| crystal | symmetry | theory | result |
|---|---|---|---|
| Ca2Hf7O16 | P-31m, no. 162 | DFT (r2SCAN) | depth of the electron polaron state below the conduction band minimum 1.94 eV; stabilization energy due to electron self-trapping 0.51 eV; Hf-centered electron polaron level depth 1.94 eV |
| MgWO4·H2O | P-1, no. 2 | DFT (r2SCAN) | depth of the electron polaron state below the conduction band minimum 2.62 eV; stabilization energy due to electron self-trapping 1.25 eV; W-centered electron polaron level depth 2.62 eV |